When Mg₄O₉Sb₂ (space group P3̄c1) (carriers: electrons) is calculated with HSE06 hybrid DFT, the smallest principal electron effective mass (HSE06) is 0.38 m₀, the maximum eigenvalue of the electron effective mass tensor at the HSE06 level is 0.38 m₀, the assured electron DOS mass mde calculated with the HSE06 hybrid functional is 0.37 m₀, the HSE06 conduction-band complexity factor is 1, the assured Nv*K* for electrons (HSE06) is 1 and the minimum vertical separation between the two lowest conduction bands near the CBM (HSE06) is 0.82 eV.